Simulation summary

When C2H8ClN5O in P-1 (ε_[001] = -3%, uniaxial) is calculated with r²SCAN+D3(BJ), the largest N–ligand distance in the first coordination shell is 1.389 angstrom and the average lateral strain is 1.509 %.
We ran PET-MAD-S 1.6 (machine-learned potential) on BaZnGa2Al in I-4m2 and found that its frequency of the lowest Γ-point optical mode (negative values denote imaginary frequencies) is 63.17 cm⁻¹.
When Tl2S5 in C2/m is calculated with DFT-r2SCAN, the me* is 0.29 m_e.
We ran DFT-r2SCAN on Sc4Bi3Se in Cmmm (atomic ordering with P2/m symmetry) and found that its a-axis length is 8.343 angstrom, its cell length b is 11.77 angstrom, its lattice parameter c is 4.158 angstrom, its calculated density is 7.203 g/cc and its average nearest-neighbor distance is 2.909 angstrom.
When W2RuPd2Si4 in P3m1 is calculated with r²SCAN+rVV10, the mean density of states in a window of roughly ±0.2 eV centred on EF is 0.368 states/eV per atom.
We ran mBEEF on SbNS2Cl6 in Immm (at 8 GPa) and found that its computed electronic band gap is 1.51 eV.
We ran DFT-r2SCAN on Ru7Cu in Fm-3m and found that its atomic volume is 13.4 Å³/atom.
When Ca2Si3O8 in C2/m (+1% (001) biaxial strain) is calculated with DFT-PBEsol, the atomic volume is 10.5 Å³/atom.
We ran DFT-HSE06 on La4Bi3Te in Cmmm and found that its mean density of states in a window of roughly ±0.4 eV centred on EF is 0.271 states/eV per atom.
When VAu5As in P4/mmm (on the lattice of VPd5As) is calculated with DFT-PBEsol, the mean density of states in a window of roughly ±0.2 eV centred on EF is 0.714 states/eV per atom, the degree of spin polarisation around EF is 36.44 %, the highest spin moment of any atom is 2.042 μB, the MCA energy density (+ easy axis, − easy plane) is 2.911 MJ/m³ and the orbital contribution to the magnetic moment of the most magnetic element is 0.060 μB.
We ran PET-OMat-S (machine-learned potential) on Ga2AlAs3 in I-4m2 (-2.4% (001) biaxial strain) (remark: without LO-TO splitting) and found that its top zone-centre optical mode is 377 cm⁻¹.
We ran DFT-PBEsol on MgPb3S3Se in R3m (+3% (0001) biaxial strain) and found that its computed electronic band gap is 0.41 eV.